First-principles data

BaSb2Te4, sheet, on the lattice of PbSb2Te4 by r²SCAN => ionisation energy 5.35 eV
PtCu5 [C2/m, #12] by SevenNet-0 (machine-learned potential) => E_f -0.06 eV/atom
YScMn2O6 [P-3m1, #164] by PET-OMat-S (machine-learned potential) => elastic constant C44 92.39 GPa
SnGeO4 [P2/c] by rigid-ion Morse (force field) => average volume per atom 10.5 Å³/atom
WPCl [P-6m2, #187] by LDA => E_f -0.18 eV/atom
Heusler Co2MnSb [Fm-3m] by LDA => compression modulus 199 GPa
In2AsSb [Cm, #8] by GGA-PBE => cell parameter a 7.842 Å, length of lattice vector b 4.525 Å, unit cell dimension c 7.451 Å, volumetric mass density 5.355 g/cc, average nearest-neighbour interatomic distance 2.734 Å
bcc Ni by GGA-PBE => DOS within ~0.2 eV of EF 2.038 states/eV per atom, mean Fermi velocity ⟨vF⟩ 2.669 10⁵ m/s
NaLiS2 [P63/mmc] by PET-OMAD-S (machine-learned potential) => GH 9.63 GPa, VRH-averaged elastic modulus E 26.24 GPa, elastic constant C11 54.98 GPa, elastic constant C12 24.43 GPa, elastic constant C13 15.22 GPa, elastic constant C33 65.59 GPa
ZrTiO4 [P2_12_12, #18] by MS2 => hole effective mass (harmonic mean over directions) 1.612 m_0
Hg8S5Se3 [P3m1, #156], +1.6% uniaxial strain along [0001] by Stillinger-Weber (force field) => E(ε) − E(0) 1.449 meV/atom, uniaxial tensile stress (negative in compression) 1.119 GPa
Co2Ni3Cu2 [Cm] by PET-OMat-S (machine-learned potential) => compression modulus 180 GPa
TiO2 [P4_2/nmc, #137] by GGA-PBE => effective mass of electrons 0.75 m_0; vs measured: TiO2 (anatase, I41/amd): electron mass 1 m_e (single crystal)
GeSi5N8 [I-4, #82] by GGA-PBEsol => calculated lowest direct band-gap energy E_dir 3.760 eV
Sc4YN5 [R-3m, #166] by MACE-MPA-0 (machine-learned potential) => compression modulus 181 GPa
FePtPdNi [Pmmm, #47] by GGA-PBEsol => net magnetic moment μ 1.16 μ_B/atom